formula & symmetry & method & free-carrier plasma energy without interband screening [eV] & minimum unscreened plasma energy over polarizations [eV] & energy of the lowest-lying plasmon [eV] & plasmonic quality factor −ε$_{1}$/ε$_{2}$ at 633 nm & absorptance averaged over the solar spectrum in the opaque limit [%] & visible light transmission (VLT) through a 10 nm film [%] \\
\hline
hexagonal Ag$_{3}$Sn & P$\bar{6}$m2 & DFT (r2SCAN) & 8.68 & 7.74 & 9.43 & 2.3 & 15 & 31 \\
monoclinic CaNiGe & C2/m & DFT (r2SCAN) & 3.40 & 2.67 & 13.51 & 0.38 & 47 & 41 \\